DFT results

Calculations on gaseous MgF(OH) (name: fluoro(hydroxo)magnesium) with ωB97M-V//ωB97X-D3(BJ) yield an O 2p contribution to the orbital from which the electron is removed in vertical ionisation of 98 % and an rms radius of the hole orbital for vertical ionization of 0.9 Å. Calculations on the reaction Ga(C2H5)3(g) → Ga(C2H5)2* + C2H5* (dissociative adsorption; Ga(C2H5)2 goes to the N atom and C2H5 to the Al atom) at two bonded surface atoms (bare Al and bare N) on clean AlN(10-10) (1.23 nm² cell) with RPBE//r2SCAN+rVV10 (remark: not checked against measurements) yield an E_ads before reaction (negative = bound) of -0.52 eV and an overall reaction energy, from the separated reactants to the product of -1.04 eV. Calculations on an isolated [110] nanowire with a diameter of 0.48 nm, made of elemental silver in Fm3̄m (3-atom repeat unit, axial transport at 300 K) with RPBE on rescaled r2SCAN geometries (remark: not checked against measurements) yield a ballistic conductance Gb with EF shifted by -0.2 eV of 2.76 G₀, a ballistic conductance Gb with EF shifted by -0.1 eV of 2.99 G₀, a ballistic conductance Gb with EF shifted by +0.1 eV of 3.00 G₀ and a ballistic conductance Gb with EF shifted by +0.2 eV of 3.00 G₀. With ωB97M-V//PBE0-D3(BJ), we obtain for gaseous TaCl3 (remark: spin-contaminated; a ground state's spin is unsure) a relative energy of the triplet state (singlet = 0) of 8.2 kJ/mol. With HSE06 hybrid DFT, we obtain for an O vacancy with 2 N in place of 2 O beside it near the interface of amorphous Al₂O₃ on amorphous InGaZnO₄ (a-Al₂O₃ side of interface 1, d = 5.1 Å) (remark: one site in one model; the defect moves or rebonds away from this site; this method missed its lab check) a Fermi contact coupling of 14N at the atom carrying the most spin, charge state +1 of 25.6 MHz. With PW6B95-D3(BJ)//ωB97X-D3(BJ), we obtain for the gas-phase protolysis MoOCl4 + CH3CH(CH3)OH → MoO(CH3CH(CH3)O)Cl3 + HCl (remark: the same calculation in ωB97M-V missed its lab check on activation energies) an activation enthalpy at 298 K relative to the separated reactants on the singlet surface of -2.9 kJ/mol. With RPBE//rev-vdW-DF2, we obtain for CH₃C(C)CH₂/Mo(110) (remark: the same calculation in rev-vdW-DF2 missed its lab check) a formation energy referenced to gas-phase CH₄ and H₂ of 3.68 eV. With r2SCAN+rVV10, we obtain for a vdW heterojunction of 1L SnS₂ on 1L GaS with antiparallel AbbA-CbA stacking order (registry given bottom first, anions in caps, strained to a shared lattice constant a) (remark: not checked against measurements) a VBM relative to the vacuum level above (at 0.24 of the way from Γ to K) of -6.356 eV, a contribution of layer 1 from the bottom to the valence band maximum of 92 %, a contribution of layer 2 from the bottom to the valence band maximum of 8 %, a M-valley conduction band edge Ec relative to the vacuum level on the upper side of -5.101 eV, a layer 1 contribution to the CBM (layers counted from the bottom) of 2 % and a layer 2 contribution to the CBM (layers counted from the bottom) of 98 %.